Calculated properties

PET-OMat-S (machine-learned potential) gives a sheet of anhydrous magnesium chloride a mean in-plane stiffness (2D Young's modulus) of 35.90 N/m. PBEsol predicts that LiAgIn2Se4 [I-4] has an atomic volume of 27 A^3/atom. RPBE predicts that BaSn2P2 [I4/mmm] (remark: doubtful: it includes the strain energy of another functional's geometry) has a heat of formation of -0.2 eV per atom. PBE predicts that ordered Sn0.25Ge0.25Si0.5O2 [P2/m, monoclinic] has a m_e* of 0.28 m₀. PET-OMAD-S (machine-learned potential) gives Pt3Li [Pm-3m, cubic] a bulk modulus K of 207 GPa. PET-OMat-S (machine-learned potential) gives ordered In0.4Ga0.6P [R3m, rhombohedral] a C44 of 33.90 GPa. PBE gives ordered Ba0.8Sr0.2ZrO3 [Cmmm, orthorhombic] ((001) plane strained biaxially by +0.75%) an a-axis length of 6.009 Å, a cell length b of 30.03 Å, a c-axis length of 4.200 Å, a density of 5.842 g cm⁻³, a ⟨d_NN⟩ of 2.284 Å and a shortest Zr–neighbor distance in the first coordination shell of 2.100 Å. r2SCAN predicts that Li3Zn2 [R-3m, rhombohedral] has a density of states within about 0.2 eV of the Fermi energy of 0.315 states/eV per atom. PBE gives theta-aluminum(III) oxide ((001) plane strained biaxially by +1.6%) a m_e* of 0.36 m₀. PBEsol predicts that AlInGa4As6 [Cm, monoclinic] has an a-axis length of 7.021 Å, a cell length b of 12.16 Å, a c-axis length of 7.021 Å, a density of 5.117 g cm⁻³, a ⟨d_NN⟩ of 2.461 Å and an interaxial angle β in the conventional cell of 109.6 °. In experiments on SrNbO3 (Pm-3m), a = 4.023 Å (cubic perovskite). PBE predicts that cubic perovskite SrNbO3 [Pm-3m, cubic] has a density of 5.658 g cm⁻³, a ⟨d_NN⟩ of 2.200 Å, an a-axis length of 4.063 Å and a Nb-site bond length averaged over the 6 nearest neighbours of 2.031 Å. PBEsol gives Sr2Pd2In [C2/c, monoclinic] (uniaxially strained by +1.6% along [001]) a density of states within about 0.2 eV of the Fermi energy of 0.435 states/eV per atom, an E_strained − E_unstrained of 1.164 meV atom⁻¹ and a uniaxial stress σ (positive in tension) of 0.942 GPa. PBEsol predicts that a sheet of indium triiodide has an electron affinity of 4.4 eV. PET-OMAD-S (machine-learned potential) gives RuP2 [Pnnm] (on the lattice of RuAs2) a bulk modulus K of 95 GPa. PBEsol gives ZrMoSiGe [Pmmm, orthorhombic] (remark: doubtful: it relaxed to a cell whose proportions differ from the given one's by over 8%) a density of states within about 0.2 eV of the Fermi energy of 0.546 states/eV per atom and a mean Fermi velocity ⟨v_F⟩ of 5.497 10⁵ m/s. PBEsol predicts that HfV4C3 [P63/mmc] (at 7.5 GPa) has a density of states within about 0.4 eV of the Fermi energy of 0.650 states/eV per atom. PBE+D3(BJ) predicts that H3InO3 [P21/c] has an In-site bond length averaged over the 6 nearest neighbours of 2.196 Å. MACE-MPA-0 (machine-learned potential) predicts that RuNb2N3 [I4/mmm, tetragonal] (remark: doubtful: it relaxed to a cell whose proportions differ from the given one's by over 8%) has a heat of formation of -0.5 eV per atom. SevenNet-0 (machine-learned potential) predicts that Na2CoFeO4 [P-3m1, trigonal] (remark: without LO-TO splitting) has a highest optical phonon frequency at Γ of 511 cm-1. SevenNet-l3i5 (machine-learned potential) gives Hf4TiC5 [R-3m] a bulk modulus K of 242 GPa. HSE06 predicts that lithium metatitanate [C2/c, monoclinic] has a calculated minimum direct band gap of 4.070 eV. PBEsol predicts that strontium hafnium oxide [Imma, orthorhombic] (uniaxially strained by -1% along [100]) has a longest Sr bond length in the first coordination shell of 2.610 Å and a ⟨ε_⊥⟩ of 0.235 %. HSE06 predicts that a sheet of Ga2SeTe2 (remark: doubtful: this k-mesh is coarse for a metal) has an electron work function of 5.2 eV. PBEsol predicts that hexagonal tungstia [P6/mmm, hexagonal] (remark: doubtful: it includes the strain energy of another functional's geometry) has a relative total energy (P-421m phase taken as zero) of 32.82 meV atom⁻¹. LDA gives CoAgCu2Al6 [P3m1] a density of states within about 0.2 eV of the Fermi energy of 0.203 states/eV per atom. PET-OMat-S (machine-learned potential) gives cesium sodium indium chloride [Fm-3m, cubic] an atomic volume of 31 A^3/atom. In the lab, Ga0.75Al0.25As (alloy, F-43m) shows a band gap of 1.81 eV (film, 300 K, direct, reflectivity). GW (G0W0 from PBE) predicts that ordered Ga0.75Al0.25As [Amm2, orthorhombic] (+6.75% [100]/[010] shear strain) has a calculated bandgap energy of 1.2 eV. HSE06 gives Sc2LuAlO6 [R3, rhombohedral] (lattice parameters set to Sc2BiAlO6 values) a calculated bandgap energy of 6.2 eV. MEAM (force field) predicts that Fe2Co [Fmmm, orthorhombic] ((010) plane strained biaxially by +0.75%) has an E_strained − E_unstrained of 1.557 meV atom⁻¹ and a mean in-plane stress σ_∥ (positive = tensile) of 2.842 GPa. PBEsol gives LiPt6Zn [P4/mmm, tetragonal] a density of states within about 0.2 eV of the Fermi energy of 0.689 states/eV per atom. PBE0@PBE predicts that KLaZr2O6 [Pmm2, orthorhombic] has a calculated bandgap energy of 6.0 eV. PBEsol gives VNbO4 [Cmmm, orthorhombic] (lattice parameters set to CrNbO4 values) a density of states within about 0.2 eV of the Fermi energy of 0.674 states/eV per atom, a spin polarization near the Fermi level of 86.59 % and a largest on-site spin moment of 1.550 μ_B.